Calculations on N (elemental nitrogen) [No. 194] (under 0.5 GPa pressure) with rVV10 yield a lowest optical phonon at the zone centre (negative if imaginary) of -67.17 cm⁻¹. Calculations on TiBr₂ (titanium(II) bromide) [No. 160] (in the TiCl₂ lattice) with PET-OMat-S+D3(BJ) (machine-learned potential) yield a lowest optical phonon at the zone centre (negative if imaginary) of 139.1 cm⁻¹. Calculations on PbNb₂O₆ (lead niobate) [No. 12] (biaxially strained by -3% in the (001) plane) with DFT (PBEsol) yield a lowest optical phonon at the zone centre (negative if imaginary) of 59.06 cm⁻¹. With DFT (PBEsol), we obtain for LiK₂BiBr₆ [No. 148] (in the LiK₂BiCl₆ lattice) a lowest optical phonon at the zone centre (negative if imaginary) of 11.65 cm⁻¹. With DFT (r2SCAN), we obtain for RbAgS [No. 187] a lowest optical phonon at the zone centre (negative if imaginary) of 78.18 cm⁻¹. With hybrid DFT (HSE06), we obtain for Cu₃V₂O₈ (copper(II) orthovanadate) [No. 2] a lowest optical phonon at the zone centre (negative if imaginary) of 83.33 cm⁻¹. Calculations on RbScTe2 [R-3m] (-1% uniaxial strain along [1-100]) with DFT (PBEsol) yield a lowest optical phonon at the zone centre (negative if imaginary) of 67.20 cm⁻¹. Calculations on Al3PAs2 [P63mc] (-3% uniaxial strain along [1-100]) with DFT (r2SCAN) yield a lowest optical phonon at the zone centre (negative if imaginary) of 47.15 cm⁻¹, a mean lattice thermal conductivity at 300 K of 53.84 W/(m K), a lattice thermal conductivity across the c axis at 300 K of 61.15 W/(m K), a lattice thermal conductivity along the c axis at 300 K of 39.22 W/(m K) and a mean lattice thermal conductivity at 300 K with a single isotope of each element of 53.84 W/(m K). Calculations on YScZn2 [P4/mmm] with HSEsol yield a lowest optical phonon at the zone centre (negative if imaginary) of 125.2 cm⁻¹. Calculations on Ba₄N₂HI [No. 166] with PET-MAD-S 1.6 (machine-learned potential) yield a lowest optical phonon at the zone centre (negative if imaginary) of 29.24 cm⁻¹. Calculations on TiV₂TaSi₄ [No. 25] with PET-OMat-S (machine-learned potential) yield a lowest optical phonon at the zone centre (negative if imaginary) of 123.0 cm⁻¹. Calculations on PtZnF₆ [No. 148] with DFT (PBEsol) yield a lowest optical phonon at the zone centre (negative if imaginary) of 135.7 cm⁻¹, a mean electronic relative permittivity of 3.324, a long-wavelength refractive index (mean over directions) of 1.823 and a birefringence (extraordinary less ordinary index) of 0.058. With HISS, we obtain for HfCo₂Ga [No. 225] (remark: doubtful) a lowest optical phonon at the zone centre (negative if imaginary) of 167.3 cm⁻¹. Calculations on YIn₂Ga₂ [No. 139] with hybrid DFT (HSE06) yield a lowest optical phonon at the zone centre (negative if imaginary) of -50.83 cm⁻¹. Calculations on AgNi₅ [No. 47] with MACE-MPA-0 (machine-learned potential) yield a lowest optical phonon at the zone centre (negative if imaginary) of 97.91 cm⁻¹. With Stillinger-Weber (force field), we obtain for CdSe (cadmium(II) selenide) [No. 160] a lowest optical phonon at the zone centre (negative if imaginary) of 41.10 cm⁻¹. Calculations on TiNbCuAl₃ [No. 160] with DFT (PBEsol) yield a lowest optical phonon at the zone centre (negative if imaginary) of 119.4 cm⁻¹. Calculations on SrAg2Al3 [P6/mmm] with DFT (PBEsol) yield a lowest optical phonon at the zone centre (negative if imaginary) of 97.76 cm⁻¹, a resistivity from phonons at 300 K (in the basal plane) of 13.48 μΩ cm, a resistivity from phonons at 300 K (along c) of 8.739 μΩ cm, an electron-phonon coupling constant λ of 0.299 and an electrons' mean free path at 300 K of 15.12 nm. With DFT (PBEsol), we obtain for Ba2TiMnSe6 [P-3m1] (+2.25% biaxial strain in the (0001) plane) (remark: not the ground state) a lowest optical phonon at the zone centre (negative if imaginary) of -39.61 cm⁻¹. Calculations on L21 MnCo₂Sn (shear strain of +1.12% between the [110] and [001] directions) with DFT (PBEsol) yield a lowest optical phonon at the zone centre (negative if imaginary) of 205.9 cm⁻¹. Calculations on KSr2O6I [R-3] with SevenNet-l3i5 (machine-learned potential) yield a lowest optical phonon at the zone centre (negative if imaginary) of 98.83 cm⁻¹. Calculations on Ge₄S₃Te [No. 160] with PET-OMAD-S (machine-learned potential) yield a lowest optical phonon at the zone centre (negative if imaginary) of 49.81 cm⁻¹. With SevenNet-0 (machine-learned potential), we obtain for Pd₄CuGaAs [No. 123] a lowest optical phonon at the zone centre (negative if imaginary) of 65.54 cm⁻¹. Calculations on Ba₂Au₃Ga [No. 25] with DFT (r2SCAN) yield a lowest optical phonon at the zone centre (negative if imaginary) of 48.06 cm⁻¹.